DFT results

With ωB97M-V/SMD//B3LYP-D4, we obtain for the reaction of SiH2(NH2)-NHSiH3 (H-rich nitride or polysilazane model cluster) with liquid water to break the Si–N bond with the aid of H3PO4 (associative attack at 1 molar etchant, with 3 more water molecules included explicitly) (remark: this method missed its lab check; probably overstates the barrier, as another protonated group would leave first; ωB97M-V's Si-N barriers are far below those from measured etch rates) an electronic part (gas phase) of the Gibbs activation barrier at 25 °C of 66.0 kJ mol⁻¹, an implicit solvation contribution to the free energy barrier at 25 °C of -25.8 kJ mol⁻¹, a zero-point vibrational energy (ZPVE) contribution to the Gibbs energy of activation at 25 °C of -8.4 kJ mol⁻¹, a thermal enthalpy contribution to the Gibbs free energy of activation at 25 °C of -3.4 kJ mol⁻¹ and a −TΔS contribution to ΔG‡ at 25 °C of 5.9 kJ mol⁻¹.

With rev-vdW-DF2, we obtain for the band of the skeletal bend at CH bonded to two C and Hf (the lower in wavenumber of 2 such; 2 modes per cell) at the reacting site after the step O-H* + Hf(MeCp)2Me(OMe) → O-Hf(MeCp)2(OMe)* + CH4 on hydroxylated α-cristobalite SiO2(101) (single silanols, 4.9 OH/nm²) (lateral cell size 1.6 nm²) (remark: not checked against measurements; the product may have lower forms) a per-cell infrared absorption intensity for light polarized normal to the surface of 0.7 km/mol.

Calculations on the etch step (*Si)2(*SiH)SiBr + H2O(g) → (*Si)2SiBr(OH) + *SiH2 (H2O breaking the Si-Si dimer bond) on (100) silicon with a 2×1 dimer reconstruction and every dimer atom singly H-terminated (periodic slab with a lateral area of 1.18 nm²) with HSE06-D3(BJ)//r2SCAN+rVV10 with a ωB97M-V cluster correction (remark: not checked against measurements) yield a ΔE_ads prior to reaction (< 0 when bound) of -0.25 eV and a product energy relative to the separated reactants of -0.90 eV.

Calculations on the point defect Cu_i in Si2ON2 (space group Cmc21) (atoms exchanged with reservoirs of the pure elements) with rev-vdW-DF2 with HSE06 band edges (remark: a lower state may be missing; not checked against measurements) yield a defect formation energy at mid-gap of 2.46 eV and a lowest-formation-energy charge state at midgap of 1 e.

With HSE06-D3//r2SCAN+rVV10, we obtain for atomic N on the hydroxylated monoclinic HfO2(001) surface carrying 7.6 bridging OH groups per nm² (adsorbate loading of 0.95 per nm²) (remark: not checked against measurements; a bond of the surface opens) an adsorption energy, negative when adsorption is favourable of -1.65 eV and an adsorption energy referenced to half a gas-phase N2 molecule of 3.25 eV.

With detailed balance with unit sticking on rev-vdW-DF2, we obtain for Co(acac)3 adsorbed on Co/Si-terminated CoSi(100) (acac: acetylacetonate) (remark: this method missed its lab check on binding energies) a log10(k_des/s⁻¹) at 200 °C of -1.8, a log10(k_des/s⁻¹) at 300 °C of 2.3 and a log10(k_des/s⁻¹) at 400 °C of 5.1.

With HSE06 ΔSCF, we obtain for a Si atom (bonded to 4 O at 1.60 to 1.62 Å; 3.8 Å into the amorphous SiO2 from the interface) in a stack of bilayer of a-SiO2 on top of a-InGaZnO4 (remark: atoms' shifts narrowly missed their lab check; one small model of the interface; the frozen core made Si's shifts 12% too large in test molecules) a Si 2p CLS vs. mean BE inside a-SiO2 of -0.03 eV.

With transition-state theory on optB88-vdW//r2SCAN+rVV10, we obtain for the reaction Mo(NtBu)2(NMe2)2 → Mo(NtBu)(NMe2)2* + NtBu* (Mo(NtBu)2(NMe2)2 = bis(tert-butylimido)bis(dimethylamido)molybdenum) at a full inhibitor layer of ethanol (bound by EtOH → C2H5O* + ½ H2; 5.9 per nm²), less one molecule per cell, on clean molybdenum (110) surface (supercell area 1.54 nm², p_gas = 10 Pa) (remark: not checked against measurements; a higher saddle may lie on the way; a lower path may exist; from a constrained structure, not a true saddle; the reference layer relaxed to a lower form; with estimated vibrations) a log10(k/s⁻¹) from the adsorbed state at 250 °C of -28.7.

With transition-state theory on r2SCAN+rVV10, we obtain for HfCl4 adsorbed on a full inhibitor layer of benzaldehyde (bound by benzaldehyde → C7H5O* + ½ H2; 2.5 per nm²), less one molecule per cell, on bare Ru(0001) (1.57 nm² cell, gas at 10 Pa) (remark: not checked against measurements; with estimated vibrations) a base-10 logarithm of the equilibrium fractional coverage of the intact adsorbate at 250 °C, without reactions of 0.0.

Calculations on an Ga3≡N• dangling bond near the SiO2/polar GaN interfaces (0.9 Å into the GaN from interface 2, the N face, (000-1), of GaN against SiO2, total charge 0, reaction: N• + H2 → N-H + H) with RPBE (remark: one path at one site in one model; a higher saddle may be missing; not checked against measurements) yield a ΔETS vs. DB⁰ + H2(g) of 1.55 eV.

With PBEsol ΔSCF on r2SCAN+rVV10 geometries, we obtain for a Zn atom (bonded to 2 C, and to 2 Al of the surface) of intact adsorbed ZnMe2 on bare NiAl(110) (coverage 1.08 per nm²) (remark: not checked against measurements; at best metastable, as a reacted form is lower) a core-level Zn 2p3/2 binding-energy shift (relative to Zn bonded to 2 C in gaseous ZnMe2, after adding the adsorbate-free surface's work function) of -2.62 eV.

With r2SCAN on HSE06 geometries, we obtain for the O_i-V_Si complex in beta-Si3N4 (space group P63/m) (charge -3, spin 1/2, about Cs symmetry, nucleus: Si with 4 N at 1.62 to 1.79 Å, 4.82 Å from the atom with the most spin) a spin density integrated over the atom's Voronoi cell of 0.002 electrons.

With transition-state theory on rev-vdW-DF2//r2SCAN+rVV10, we obtain for the etch step (*Ge)2(*GeH)Ge(OH) + HCl(g) → (*Ge)2(*GeH)GeCl + H2O(g) (HCl replacing OH) on (100)-oriented germanium (2×1 surface, 1 OH + 1 H on each dimer, all OH on one side of the dimer row) (at the Ge that starts bonded to O at 1.80, Ge at 2.44, Ge at 2.45 and Ge at 2.52 Å, whose 1.80 Å bond breaks, 1.28 nm² cell) (remark: r2SCAN+rVV10 missed its lab check on barriers; a higher saddle may lie on the way; the saddle covers only a later part of the step) a log10(k/s⁻¹) for barrier crossing from the start of the reaction path at 25 °C of 11.3 and a log10(k/s⁻¹) for barrier crossing from the start of the reaction path at 250 °C of 12.0.

Calculations on an O atom (bonded to 2 Ga and 1 Zn; to 1 In, 2 Ga and 1 Zn without the defect; 2.85 Å from the defect) at interstitial H (charge -1; as a hydroxyl; nearest metals Ga at 2.4 Å, Zn at 2.5 Å, In at 3.1 Å, Ga at 3.4 Å and Zn at 3.7 Å) in non-crystalline In–Ga–Zn oxide with [In]:[Ga]:[Zn] = 1:3:2 with LAK on r2SCAN geometries (remark: such values missed their lab check; a learned potential made the glass; it may ionize in a larger cell; metals trap two of the electrons, and in HSE06 such forms are almost never as stable as charge +1) yield a ¹⁷O NMR quadrupolar coupling parameter C_Q of 4.20 MHz.

With ωB97X-D3(BJ), we obtain for the reactant complex of the gas-phase reaction Mo(MeCp)(CO)(NO) + HOSiH2OSiH2OH → MoH(OSiH2OSiH2OH)(MeCp)(CO)(NO) (singlet; second reactant: a molecular model of a pair of neighbouring silanols; surface modeled: silica) a d(H–O) for the bond broken by the reaction of 0.97 angstrom, a Mayer bond order (MBO) of the H–O bond cleaved during the reaction of 0.91, a r(Mo–H) for the bond made in the reaction of 3.76 angstrom, a MBO of the Mo–H bond that forms in the reaction of 0.00, a r(Mo–O) for the bond made in the reaction of 3.37 angstrom and a MBO of the Mo–O bond that forms in the reaction of 0.00.

With HSE06-D3(BJ)//r2SCAN+rVV10, we obtain for the reaction GeH4(g) → GeH3* + H* (dissociative adsorption) at the two atoms of one dimer (bare Si and bare Si) on clean Si(001)-2×1, with one C atom in the nearest like top site that isn't bonded to the site (2.36 nm² cell) (remark: r2SCAN+rVV10 missed its lab check on barriers) an energy barrier measured from the adsorbed state of 0.28 eV, a ΔE‡ measured from the infinitely separated reactants of -0.22 eV and an energy barrier of the reverse step of 2.26 eV.